Calculated properties

Calculations on an N atom (bonded to 2 C and Ti, and to W of the surface; one of 3 alike) of intact adsorbed Ti(NMe2)4 on uncovered (110) face of tungsten (adsorbate coverage of 0.88 per nm²) with r2SCAN on r2SCAN+rVV10 geometries (remark: at best metastable, as a reacted form is lower) yield a Bader charge of N (ground state) of -1.27 e, a Bader charge of N (with the core hole, counting its charge) of -1.22 e, an adsorbate's gain of Bader electrons with the core hole (which overstates the charge transfer) of 0.63 and a range of the initial-state N 1s shifts over the like atoms (highest less lowest) of 0.19 eV. Calculations on an N atom (in a molecule with no bond to the surface; bonded to H and 2 C; accepting an H bond from O) of intact adsorbed HNEtMe on amorphous SiO2 bearing 4.1 OH groups per square nanometer (adsorbate coverage of 0.69 per nm²) with r2SCAN on r2SCAN+rVV10 geometries (remark: one small patch, and a learned potential made the glass; the surface is metastable, as it has a lower form; at best metastable, as a reacted form is lower) yield a Bader charge of N (ground state) of -1.16 e, a Bader charge of N (with the core hole, counting its charge) of -1.17 e and an adsorbate's gain of Bader electrons with the core hole (which overstates the charge transfer) of 0.15.